| crystal | space group | system | functional | result |
|---|---|---|---|---|
| Al1 Cu1 S1 Te1 | Cc, #9 | Cu vacancy, at the defect's most favorable μ limit | r²SCAN with HSE06 band edges | formation energy E_f of the defect with charge 0 for a Fermi level at the top of the valence band 0.84 eV; formation energy E_f of the defect with charge -1 for a Fermi level at the top of the valence band 0.92 eV |
| Ca1 Ge1 Li2 O4 | I-42m, #121 | Mg dopant on a Li site, at the defect's most favorable μ limit | r²SCAN with HSE06 band edges | formation energy with the Fermi level at midgap 0.25 eV |